Q: What does r²SCAN+rVV10 give for a t-HfO2 (110) slab in vacuum (P42/nmc, 6 cation layers) (indices for (a, b, c) = (3.6, 3.6, 5.2) Å, 2 HCl(ads) per 26 Å² on each side) (remark: not checked against measurements; it may have no barrier to the lower form; sensitive to the arrangement of H; only metastable; the k-mesh can miss a band edge)?
A: The average bulk-based EA of the two surfaces is 3.74 eV.

Task: estimate the CCSD(T)//ωB97X-D3(BJ) result for electron-impact cracking of Mg(O2CH)2 gas to Mg(O2CH)⁺ + O2CH + 2e⁻ (remark: not checked against measurements).
Answer: thermochemical threshold at 0 K 12.74 eV

Task: estimate the HISS result for Sn on Si's site next to a vacancy of Si in diamond cubic Si [Fd-3m] (net spin 1 μB at charge +1 and 2 μB at charge 0) (remark: it has rearranged away from the named sites; the spin is unsure; the carrier changes its orbital on the way; such barriers missed their lab check, and real ones can be far lower).
Answer: Marcus-theory energy barrier to hole capture, initial charge 0 0.09 eV

Q: What does a collision-limit estimate on r²SCAN-D4//PBE0-D3(BJ) give for the gas-phase reaction GeMe3(GeH3) → GeMe3 + GeH3 (remark: not checked against measurements)?
A: The upper bound on log10(k∞/s⁻¹) at 200 °C is -12.5, the upper bound on log10(k∞/s⁻¹) at 300 °C is -7.1 and the upper bound on log10(k∞/s⁻¹) at 400 °C is -3.3.